{"compound": "bilayer of H-WSTe (S-W-Te from the bottom) on MoSe2 in AbA AcA stacking", "system": "anion positions in capital letters, lowest plane first, strained to remove the lattice mismatch", "method": "optB86b-vdW", "remark": "not checked against measurements; sensitive to the choice of valence shells", "energy measured from that of the AbA BaB registry [meV per unit cell]": 72.29, "interlayer spacing d (between the facing atomic planes) [Å]": 3.664}
{"compound": "bilayer of WSSe (S-W-Se from the bottom) on MoSSe (Se-Mo-S from the bottom) in AbA CbC stacking", "system": "anion positions in capital letters, lowest plane first, strained to remove the lattice mismatch", "method": "optB86b-vdW", "remark": "not checked against measurements; sensitive to the choice of valence shells", "energy measured from that of the AbA BaB registry [meV per unit cell]": 9.94, "interlayer spacing d (between the facing atomic planes) [Å]": 3.056}
{"compound": "a bilayer of MoSSe (S-Mo-Se from the bottom) on MoSe2 in AbA CbC stacking", "system": "sites lettered from the bottom, anions in capitals, strained to a common lattice", "method": "r2SCAN+rVV10", "remark": "not checked against measurements", "energy measured from that of the AbA BaB registry [meV per unit cell]": 14.89, "interlayer spacing d (between the facing atomic planes) [Å]": 3.217, "electrostatic potential offset between vacuum plateaus (top minus bottom) [mV]": 630.0, "rigid-layer shear (C) mode frequency [cm^-1]": 14.3, "interlayer breathing mode of rigid layers [cm^-1]": 28.4, "bottom-to-top interlayer electron transfer Δn [×10¹² cm⁻²]": 3.21}
{"compound": "a bilayer of WSSe (S-W-Se from the bottom) on WSe2 in AbA AcA stacking", "system": "sites lettered from the bottom, anions in capitals, strained to a common lattice", "method": "rev-vdW-DF2", "remark": "not checked against measurements; sensitive to the choice of valence shells", "energy measured from that of the AbA BaB registry [meV per unit cell]": 73.11, "interlayer spacing d (between the facing atomic planes) [Å]": 3.677}
{"compound": "bilayer of WSSe (S-W-Se from the bottom) on WSSe (Se-W-S from the bottom) midway between AbA BaB and AbA CbC stacking", "system": "stacking notation starts at the bottom, capitals mark anions", "method": "optB86b-vdW", "remark": "not checked against measurements; sensitive to the choice of valence shells", "energy measured from that of the AbA BaB registry [meV per unit cell]": 18.73, "interlayer spacing d (between the facing atomic planes) [Å]": 3.171}
{"compound": "antiparallel bilayer of H-MoTe2 in AbA CbC stacking", "system": "stacking notation starts at the bottom, capitals mark anions", "method": "r2SCAN+rVV10", "remark": "not checked against measurements", "energy measured from that of the AbA BaB registry [meV per unit cell]": 36.49}
{"compound": "AbA-CbC-stacked bilayer of Janus WSSe (Se-W-S, bottom to top) on MoSe2", "system": "anion positions in capital letters, lowest plane first, strained to remove the lattice mismatch", "method": "HSE06-D3(BJ) on r2SCAN+rVV10 geometries", "remark": "not checked against measurements; sensitive to the layer spacing, which this method didn't relax", "energy measured from that of the AbA BaB registry [meV per unit cell]": 36.78}
{"compound": "an antiparallel bilayer of WSe2 midway between AbA BaB and AbA CbC stacking", "system": "sites lettered from the bottom, anions in capitals", "method": "optB86b-vdW", "remark": "not checked against measurements; sensitive to the choice of valence shells", "energy measured from that of the AbA BaB registry [meV per unit cell]": 25.50, "interlayer spacing d (between the facing atomic planes) [Å]": 3.342}
{"compound": "bilayer of H-WSTe (S-W-Te from the bottom) on WSe2 midway between AbA BaB and AbA CbC stacking", "system": "anion positions in capital letters, lowest plane first, strained to remove the lattice mismatch", "method": "RPA@PBEsol on r2SCAN+rVV10 geometries", "remark": "not checked against measurements; sensitive to the layer spacing, which this method didn't relax", "energy measured from that of the AbA BaB registry [meV per unit cell]": 17.60}
{"compound": "bilayer of H-MoSTe (Te-Mo-S from the bottom) on MoSe2 with its upper layer shifted 5/6 of the cell's long diagonal from AbA AcA stacking", "system": "sites lettered from the bottom, anions in capitals, strained to a common lattice, AbA BaB is at 1/3", "method": "r2SCAN+rVV10", "remark": "not checked against measurements", "energy measured from that of the AbA BaB registry [meV per unit cell]": 54.91, "interlayer spacing d (between the facing atomic planes) [Å]": 3.821, "electrostatic potential offset between vacuum plateaus (top minus bottom) [mV]": -1418.3}